Computed values

Q: What does PET-MAD-S 1.6 (machine-learned potential) give for Ba$_{4}$Hf$_{3}$Te$_{10}$ (I4/mmm, tetragonal)?
A: The lowest Γ-point phonon frequency excluding acoustic modes (imaginary reported as negative) is -28.70 cm⁻¹.

Task: estimate the SCAN result for TaBAsO (P4/nmm, tetragonal).
Answer: N(E) within ~0.2 eV of E$_{F}$ 0.451 states/eV per atom

Task: estimate the PBEsol+DMFT result for TiMn$_{2}$In (P4/mmm, tetragonal).
Answer: largest paramagnetic-state d-shell local moment at long times 1.824 Bohr magnetons, largest instantaneous d-shell moment m$_{inst}$ 2.588 Bohr magnetons and quasiparticle mass enhancement 3.854

Q: What does r2SCAN+rVV10 give for SnS2 (P21/c)?
A: The average electron effective mass is 0.35 mₑ.

Task: estimate the DFT-PBEsol result for NdSBr (P4/nmm, tetragonal).
Answer: c$_{44}$ 23.74 GPa, largest local magnetic moment (spin contribution) 2.934 Bohr magnetons, isotropic Poisson ratio (VRH) 0.305, longitudinal sound velocity v$_{l}$ (polycrystalline) 4.090 km/s, polycrystalline transverse sound velocity 2.164 km/s and θ$_{D}$ from elastic constants 251.0 K

Task: estimate the DFT-HSE06 result for Cs$_{3}$TeO$_{4}$F (I4/mcm, tetragonal).
Answer: formation energy per atom -1.72 eV/atom

Task: estimate the PET-OMat-S (machine-learned potential) result for HfIr6Sn (P4/mmm).
Answer: c$_{44}$ 163.1 GPa, isotropic Poisson ratio (VRH) 0.273, longitudinal sound velocity v$_{l}$ (polycrystalline) 4.699 km/s, polycrystalline transverse sound velocity 2.625 km/s and θ$_{D}$ from elastic constants 347.3 K

Q: What does DFT-r2SCAN give for SrBaNb2O6 (P4/mmm)?
A: The V/N is 13.5 A^3/atom.

Task: estimate the GW (G0W0@r2SCAN) result for LaSc3As4Se4 (Pm) (+2.25% biaxial strain in the (010) plane, other dimensions held).
Answer: computed smallest direct gap 0.988 eV

Q: What does DFT (LDA) give for ReFe$_{2}$Si$_{3}$ (Cmmm, orthorhombic)?
A: The B$_{0}$ is 203 GPa.

Task: estimate the PET-OMat-S (machine-learned potential) result for Mg$_{3}$La$_{3}$NiPd$_{2}$ (P$\bar{6}$2m, hexagonal).
Answer: lowest Γ-point phonon frequency excluding acoustic modes (imaginary reported as negative) 75.58 cm⁻¹

Q: What does PET-OMAD-S (machine-learned potential) give for GeSnSTe (P2/m, monoclinic) (remark: without LO-TO splitting)?
A: The top zone-centre optical mode is 189 cm⁻¹.